Calculated properties

We ran r2SCAN+rVV10 on B2H6 adsorbate on a clean InP(110) substrate (coverage 0.68 per nm², intact) and found that its d_min(H_ads-In_surf) is 2.31 Å and its largest change in B–H bond distance upon adsorption is 0.032 Å.